Computed values

Compound, Space group, System, Method, Result, experimental value
BaTa₁₂S₈, "C2, monoclinic", -, r²SCAN, calculated energy gap 0.00 eV, -
CsTiTaO₅, "Pnma, orthorhombic", -, HSE06, magnetic moment per atom 0.00 μ_B/atom, -
Sc₄HfN₅, "I4/m, tetragonal", -, r²SCAN, magnetic moment per atom 0.00 μ_B/atom, -
ScIn₃Se₆, "R3, rhombohedral", -, a fit to the RPA's screening (on r2SCAN's bands), screening wave vector 1.22 Å⁻¹, -
BaSrCdMoO₆, "R3̄, rhombohedral", -, "r2SCAN+rVV10, without spin-orbit coupling, averaged at 300 K, over all directions", ⟨m_h*⟩ 1.29 m_e, -
ScBO₃, "Pnma, orthorhombic", -, HSE06, calculated E_g^dir 5.99 eV, -
Mo₆Ni₃GaN₂, "R32, rhombohedral", -, r²SCAN, volume per atom 12.3 Å^3/atom, -
TlIn₅GaO₉F₃, "P1, triclinic", -, r2SCAN+rVV10, density 7.45 g/cm^3; energy relative to the most stable decomposition products 24 meV atom⁻¹, -
Ra₂P₂S₆, "P31m, trigonal", non-spin-polarized, r2SCAN+rVV10, formation energy per atom -1.35 eV/atom, -
Re₂Au₅Al₂Si₂(0 0 1) surface, "I4/mmm, tetragonal", slab: large, RPBE, COOH adsorption energy (RPBE) -0.08 eV; HCOO adsorption energy (RPBE) -0.46 eV; difference in adsorption energies ΔΔE_ads(COOH − HCOO) at the RPBE level 0.37 eV, -
CrWO₄(1 0 2) surface, "P2₁/c, monoclinic", -, r2SCAN+U, γ_surf 1.50 J/m2, -
MnCoAl₂, "I4/mmm, tetragonal", -, r²SCAN, K_0 140 GPa, -
KYS2, R-3m, P on S's site, "r2SCAN+rVV10, against HSE06's band edges", "donor level below the CBM 2.50 eV; depth of the impurity acceptor level above the top of the valence band 1.34 eV; ionization energy of the deepest defect level, measured from the nearer band edge 1.34 eV", -
Al₂Se₃, "Cc, monoclinic", -, "r2SCAN, without spin-orbit coupling, over all directions", average electron effective mass 0.26 m_e, -
InV₂O₅(0 1 0) surface, "Cmcm, orthorhombic", -, r²SCAN, electron work function 4.66 eV, -
Zr3P, P42/n, (100) surface, r²SCAN, electron work function 3.34 eV, -
MgMoO₄, "P1̄, triclinic", -, r2SCAN+rVV10, formation energy per atom -2.51 eV/atom, MgMoO4 (C2/m): formation enthalpy = -329.9 kcal/mol (298 K)
Fe₃AlTe₂, "P6₃/mmc, hexagonal", -, r²SCAN, density 6.03 g/cm^3; energy relative to the most stable decomposition products 141 meV atom⁻¹; E_coh per atom 3.80 eV/atom; electronic DOS g(E_F) 0.65 per eV per atom, -
ZnInAl₄As₅Te, "Pc, monoclinic", -, a search for surface states (r2SCAN), calculated extent of unoccupied surface states into the band gap 0.15 eV; calculated extension of filled surface states into the gap from the valence band edge 0.00 eV; calculated combined extension of occupied and unoccupied surface states into the gap 0.16 eV, -
GaRh₃O₆, "R3, rhombohedral", -, r²SCAN, density 7.59 g/cm^3; energy relative to the most stable decomposition products 33 meV atom⁻¹; E_coh per atom 4.79 eV/atom, -
tetragonal BaC₂, -, -, PBE0, formation energy per atom 0.00 eV/atom, formation enthalpy = -17.7 kcal/mol (298 K)
SrCu₉Si₄(3 0 1) surface, "I4/mcm, tetragonal", -, r²SCAN, γ_surf 1.55 J/m2, -
orthorhombic MgSiN₂, -, -, r²SCAN, density 3.15 g/cm^3; energy relative to the most stable decomposition products -215 meV atom⁻¹; E_coh per atom 5.36 eV/atom, "density = 3.12 g/cm³ (X-ray density, X-ray powder diffraction)"
Na₂LiSn₃N₃, "P31m, trigonal", -, r2SCAN+rVV10, magnetic moment per atom 0.00 μ_B/atom, -
Li₂GeSe₂S(1 0 0) surface, "Cmc2₁, orthorhombic", against: water, "band alignment (HSE06, as a correction to r2SCAN+rVV10)", HSE06 driving force for photocatalytic H₂ evolution at pH 7 0.65 eV; band-edge overpotential for oxygen evolution χ(O₂) at pH 7 (HSE06) 0.91 eV; lower of the HER and OER driving forces at pH 7 for the most stable facet (HSE06) 0.65 eV, -
Ba₂CrS₄, "I4/mmm, tetragonal", -, r²SCAN, modulus of elasticity in shear 25 GPa; E 64 GPa, -
MnAlSi, I4mm, -, r²SCAN, formation energy per atom -0.29 eV/atom, -
Rb₆Li₂Cu₄Te₃S₃, "Amm2, orthorhombic", -, HSE06, calculated E_g^dir 2.67 eV, -
ThPd₂Ge₂(1 1 2) surface, "I4/mmm, tetragonal", sites: 2, "RPA, on RPBE's structures", CO adsorption energy (RPA) -0.67 eV, -
chalcopyrite MgSiAs₂, -, interstitial H atom (Hᵢ), "the study of a defect (r2SCAN+rVV10, against HSE06's band edges)", defect formation energy at mid-gap under the most favorable growth conditions 1.70 eV, -
Ga(OH)2F, P212121, "(100) surface, atoms: as cut, against: InP", "band alignment (HSE06, as a correction to r2SCAN+rVV10)", "ΔE_c relative to InP (HSE06) 0.37 eV; HSE06 valence band offset (hole barrier) from InP 4.19 eV; barrier height min(Φ_e, Φ_h) from InP at the HSE06 level 0.37 eV", -
calcite-type FeBO₃, -, element: O, r2SCAN+U, surface oxygen vacancy formation energy 2.18 eV, -